| formula | space group | case | theory | remark | result |
|---|---|---|---|---|---|
| Ta | Im-3m, No. 229 | substitutional K atom | r²SCAN | not checked against measurements; may not be converged with the cell's size | E_sol(K) vs. bulk K 6.32 eV |
| Zr | P6₃/mmc, No. 194 | substitutional Cr atom | RPBE on r2SCAN geometries | not checked against measurements | E_sol(Cr) vs. bulk Cr 0.96 eV |
| an extra Mn atom in amorphous Si2N2O | - | charge +2, Fermi level at mid-gap, mean over cells' lowest sites | r2SCAN+rVV10 on r2SCAN geometries | not checked against measurements; a learned potential made the glass; the guest binds to a flaw of the glass in some cells | incorporation energy with respect to bulk Mn 1.49 eV; dissolution energy with respect to a free Mn atom -1.96 eV |
| Ti5Si3 | P63/mcm | interstitial He, most stable site, He next to 3 Ti, He taken from He gas | r2SCAN+rVV10 on rescaled r2SCAN geometries | not checked against measurements | heat of solution without zero-point correction 2.24 eV; ZPE-corrected solution energy (ZPE from r2SCAN) 2.32 eV |
| TiSi₂ | Fddd, No. 70 | Cd atom occupying a Si lattice site | PBEsol on r2SCAN geometries | not checked against measurements | solution energy of Cd relative to bulk Cd and bulk Si 2.43 eV |
| interstitial La in amorphous Si₄O₅N₂ | - | total charge +2, EF halfway between the band edges, sample mean over cells with the metal at each cell's lowest-energy site | r²SCAN | not checked against measurements; a learned potential made the glass; charge or spin leaves the guest in some cells | incorporation energy with respect to bulk La -1.15 eV; dissolution energy with respect to a free La atom -5.08 eV |
| TiSi | Pnma, No. 62 | V_Ti–Br complex, Br coordinated by 4 Si + 4 Ti, Si host atoms displaced from ideal positions, incl. vacancy formation energy, references: gaseous Br₂ for Br, pure Ti for the removed atom | r2SCAN+rVV10 on rescaled r2SCAN geometries | not checked against measurements | heat of solution without zero-point correction 5.11 eV; ZPE-corrected solution energy (ZPE from r2SCAN) 5.13 eV |
| AlOs | Pm-3m, No. 221 | Ga atom occupying an Al lattice site, Δμi ≤ 0 and vacancy E_f ≥ 0 as the only bounds on the rich limits, no limits from other compounds | RPBE on r2SCAN geometries | not checked against measurements | solution energy of Ga under Os-rich conditions, relative to bulk Ga 0.26 eV; solution energy of Ga under Al-rich conditions, relative to bulk Ga 0.98 eV |
| RhAl | Pm-3m | Ta on Al's site, rich limits set by the pure elements or spontaneous vacancies, ignoring other compounds | RPBE on r2SCAN geometries | not checked against measurements; may not be converged with the cell's size | solution energy of Ta under Rh-rich conditions, relative to bulk Ta -0.13 eV; solution energy of Ta under Al-rich conditions, relative to bulk Ta 1.46 eV |
| NiSi2 | Fm-3m | Ti on Ni's site | RPBE on r2SCAN geometries | not checked against measurements | solution energy of Ti relative to bulk Ti and bulk Ni 1.78 eV |
| Mo₂C | Pbcn, No. 60 | La atom occupying a Mo lattice site | r²SCAN | not checked against measurements | solution energy of La relative to bulk La and bulk Mo 3.20 eV |
| AlTi₂N | P6₃/mmc, No. 194 | Ir atom occupying an Al lattice site | PBEsol on r2SCAN geometries | not checked against measurements | solution energy of Ir relative to bulk Ir and bulk Al -0.16 eV |